| Compound | Symmetry | Case | Functional | Remark | Result |
|---|---|---|---|---|---|
| AlPdCaSi₂ | I4̄m2 | - | AM05 | - | average volume per atom 17.3 Å³ per atom |
| SnHgCuNaSSe₃ | P1 | - | GGA-PBEsol | - | bulk modulus K 43 GPa |
| NbAsS | Immm | - | GGA-PBEsol | - | average volume per atom 17.0 Å³ per atom |
| HfSc₂MgO₆ | R3̄ | - | MACE-MPA-0 (machine-learned potential) | - | elastic stiffness coefficient c44 39.97 GPa; Poisson's ratio from the Hill-averaged bulk and shear moduli 0.245; polycrystalline P-wave velocity 6.252 km s⁻¹; speed of sound (shear waves, polycrystal) 3.633 km s⁻¹; elastic Debye temperature θD 517.4 K |
| LaNiO2 | P4/mmm | -2.4% biaxial strain in the (001) plane | GGA-PBEsol | - | total magnetic moment per atom 0.02 μ_B/atom |
| MoAs | P6₃/mmc | - | GGA-PBEsol | - | average volume per atom 15.8 Å³ per atom |
| Ta2Mn | I4/mmm | - | PET-OMat-S (machine-learned potential) | - | average volume per atom 15.7 Å³ per atom |
| Ga₂In₂STe₃ | P3m1 | - | PET-OMAD-S+D3(BJ) (machine-learned potential) | - | average volume per atom 28.3 Å³ per atom |
| Be₄Se₃O | P4̄3m | uniaxially strained by +2% along [110] | GFN1-xTB (tight binding) | - | strain energy 2.788 meV/atom; uniaxial stress (tension positive) 2.972 GPa |
| Al₄TaHf | F4̄3m | - | PET-MAD-S 1.6 (machine-learned potential) | - | ΔEf -0.40 eV/atom |
| CaSr₃SiGeO₈ | C2 | - | BLYP+D3(BJ) | - | ΔEf -3.09 eV/atom |
| LiAgLuBiTe4 | P2/m | - | HSE | - | computed Eg 0.24 eV |
| HgNO2 | P21/c | at 3 GPa | PET-MAD-S 1.6+D3(BJ) (machine-learned potential) | without LO-TO splitting | highest-frequency Γ mode without LO–TO splitting 1430 cm^-1 |
| IrRu₂ | P6̄m2 | - | PET-OMat-S (machine-learned potential) | - | average volume per atom 14.0 Å³ per atom |
| AlIn₅As₂Sb₄ | P3m1 | (0001) biaxial strain, ε∥ = +2%, ε⊥ = 0 | r²SCAN | without LO-TO splitting | highest-frequency Γ mode without LO–TO splitting 335 cm^-1 |
| SnGe₅Se₅Te | P3m1 | - | PET-OMat-S (machine-learned potential) | - | ΔEf -0.23 eV/atom |
| Cd2Zn2S3Se | Pm | - | r2SCAN+D4 | - | computed Eg 1.80 eV |
| Ag₃CaSi₂ | P6/mmm | - | BEEF-vdW | - | DOS near EF (about ±0.2 eV) 0.458 states/eV per atom |
| ScYP₂ | P4/mmm | - | BLYP | - | ΔH_mix relative to ScP (Fm3̄m) and YP (Fm3̄m) 45.76 meV/atom |
| LaRuIrB2 | I-4m2 | on the lattice of LaRuCoB2 | GGA-PBEsol | - | phonon-induced electrical resistivity parallel to the basal plane at 300 K 20.78 micro-ohm cm; 300 K lattice-scattering resistivity along c 24.73 micro-ohm cm; total EPC strength λ 0.479; electron mean free path at 300 K 6.218 nm |
| Na₂KP | Pmmn | (001) biaxial strain, ε∥ = +1.5%, ε⊥ = 0 | HSE | - | average nearest-neighbor distance ⟨dNN⟩ 3.070 Å; minimum first-shell distance around P 2.928 Å; maximum first-shell bond length around phosphorus 2.983 Å |
| AlTaZrC | P6₃mc | - | BEEF-vdW | - | computed Eg 0.00 eV |
| β1-Ni₃Si | - | +2% strain along [110], no Poisson relaxation | PET-OMAD-S (machine-learned potential) | - | strain energy 5.037 meV/atom; uniaxial stress (tension positive) 7.351 GPa |
| SrW2O6 | C2/m | - | r²SCAN | - | ΔEf -2.56 eV/atom |
| MgYNi2Si2 | P-3m1 | - | SCAN | - | DOS near EF (about ±0.2 eV) 0.460 states/eV per atom |
| ordered NbAs₀.₂₅P₀.₇₅ | Pmm2 | - | PET-MAD-S 1.6 (machine-learned potential) | without LO-TO splitting | highest-frequency Γ mode without LO–TO splitting 355 cm^-1 |
| Al₂ScN₃ | I4̄m2 | - | GGA-PBEsol | - | static εr 10.3 |
| Mg3ZnO4 | Pmmm | +2.4% biaxial strain in the (001) plane | r²SCAN | - | strain energy 12.15 meV/atom; average of the two in-plane principal stresses (tension taken as positive) 8.637 GPa |
| WZrSi | Fmmm | - | GGA-PBEsol | - | bulk modulus K 198 GPa |
| rock-salt TiC | - | uniaxially strained by +0.5% along [110] | PET-OMat-S (machine-learned potential) | without LO-TO splitting | highest-frequency Γ mode without LO–TO splitting 468 cm^-1 |
| BiLiSr | P6̄m2 | - | GGA-PBEsol | - | ΔEf -0.77 eV/atom |
| Al₅Cu | Pmmm | constrained to the AgAl₅ lattice | LDA | - | DOS near EF (about ±0.2 eV) 0.355 states/eV per atom |